La3CoGa2(001) slab in P4/mmm | DFT-r2SCAN | WF 3.5 eV